formula; case; theory; remark; core-level Si 2p3/2 binding energy (from the vacuum level of the adsorbate-free surface, calibrated to one measured line) [eV]; core-level Si 2p3/2 binding-energy shift (relative to the substrate's own line) [eV]; initial-state part of the Si 2p3/2 shift (relative to the substrate's own line) [eV]; final-state (screening) part of the Si 2p3/2 shift (relative to the substrate's own line) [eV]
Si(100)-(2×1), with one H on each dimer atom; "surface Si atom (bonded to H and Si, and to 2 C of the adsorbate; 2.4 Å above the adsorbate-free surface's top heavy atom) beside reacted InMe3 (split into CH3In (on Si) and 2 × CH3 (on Si)), coverage 0.85 per nm²"; r²SCAN ΔSCF on r²SCAN+rVV10 geometries; "its lab check passed, but had no case like this; other products may be lower"; 104.85; 1.00; -0.10; 1.10